Computed values

r2SCAN+U gives rhombohedral NiMnF6 [R-3, #148] a bulk modulus of 40 GPa.
DFT-r2SCAN gives tetragonal Nb4N5 [I4/m, #87] a bulk modulus of 290 GPa.
DFT-r2SCAN predicts that hexagonal YTh2B6C3 [P6/mmm, #191] has a bulk modulus of 183 GPa.
r2SCAN+rVV10 gives monoclinic Sr2Ge2Se5 [P2_1/c, #14] a bulk modulus of 37 GPa.
r2SCAN+U gives rhombohedral CoSnF6 [R-3, #148] a bulk modulus of 25 GPa.
r2SCAN+U gives MnW(PO4)2 [P21/m] a bulk modulus of 53 GPa.
r2SCAN+rVV10 gives monoclinic CaSc2Te4 [P2/m, #10] a bulk modulus of 40 GPa.
DFT-r2SCAN gives orthorhombic Sr3SnS4 [Pmmm, #47] a bulk modulus of 54 GPa.